Calculated properties

| compound | symmetry | theory | result |
|---|---|---|---|
| monoclinic ordered Ta0.5Nb0.5Si2 | No. 12 | r2SCAN | unscreened plasma energy of free electrons 5.57 eV; least unscreened plasma energy over polarisations 4.80 eV; lowest plasmon 20.46 eV; sunlight absorbed by an opaque piece 47 %; daylight through a 10 nm film 23 %; width of hyperbolic range 0.00 eV |
| monoclinic K3Ca2PaSe6 | No. 12 | r²SCAN+rVV10 shifted to the HSE06 gap | refractive index at 589 nm (perpendicular to the ab plane) 2.23; refractive index at 589 nm (along b) 2.34; refractive index at 589 nm (along a) 2.34 |